Calculations on a neutral Fe-on-Cu antisite in FePtCu (space group Imm2) (27-atom cell) with r²SCAN yield an average outward displacement of the defect's nearest neighbors of -0.006 Å and a displacement d_max of the most displaced host atom of 0.055 Å.